Calculated properties

According to vdW-DF-cx, Hf5IrGa2 in Fmmm, orthorhombic has a D(E) averaged from about 0.4 eV below to about 0.4 eV above E_F of 1.015 states/eV per atom.

At the HSE06+D3(BJ) level, a Te(Se)^{×} center (site 4 of 4) in Pt3TeSSe4 in P3m1, trigonal (36 atoms per supercell) shows a D(E) averaged from about 0.4 eV below to about 0.4 eV above E_F of 0.164 states/eV per atom.

At the r²SCAN level, ThNiAl(10-10) surface in P-62m, hexagonal (18.0 Å slab) shows an electron work function of 2.91 eV.

According to GGA-PBEsol, a neutral Ta vacancy in Zr2TaGe2 in P4/mbm (40-atom cell, from the pure elements) has an energy of formation of 2.53 eV.